Computed values

Pb8S5SeTe2 (space group P2/m), neutral S vacancy defect (site 3 of 3), 32 atoms per supercell by DFT-r2SCAN => average outward relaxation of the first-neighbor shell around the defect -0.083 angstrom, max. displacement of host atoms 0.468 angstrom
Mg3MoO6 (space group R3), neutral Mg-on-Mo antisite, 70 atoms per supercell by DFT-PBEsol => average outward relaxation of the first-neighbor shell around the defect 0.114 angstrom, max. displacement of host atoms 0.170 angstrom